Calculated properties

[DFT-r2SCAN] H_i near the SiO2/Si0.75Ge0.25(001) interface, Si0.75Ge0.25 strained to Si, site in a-SiO2 at 1.9 Å from interface no. 2, bound to 1 O in the +1 state and to 1 Si in the -1 state (remark: one site in one model; shallow levels aren't counted; a lower state of another sort isn't counted; its depth differs with its charge): lowest-energy charge state with the Fermi level at the Si0.75Ge0.25 valence band edge = 1 e, equilibrium charge state with EF at the conduction band edge of Si0.75Ge0.25 = -1 e
[HISS] In on Si's site near the interface of HfO2/SiO2 on Si0.75Ge0.25(001) strained to Si, 3.0 Å below interface 1 on the Si0.75Ge0.25 side, top SiO2/Si0.75Ge0.25(001) interface (remark: one site in one model; shallow levels aren't counted): lowest-energy charge state with the Fermi level at the Si0.75Ge0.25 valence band edge = 0.00 e, equilibrium charge state with EF at the conduction band edge of Si0.75Ge0.25 = -1 e
[DFT-r2SCAN] interstitial H near the interface of fully strained Si0.75Ge0.25 on Si(001), 8.3 Å deep in Si0.75Ge0.25 from interface 1, bonded to 2 Si in the +1 charge state and to 1 Si in the -1 state (remark: one site in one model; shallow levels aren't counted): lowest-energy charge state with the Fermi level at the Si0.75Ge0.25 valence band edge = 1 e, equilibrium charge state with EF at the conduction band edge of Si0.75Ge0.25 = -1 e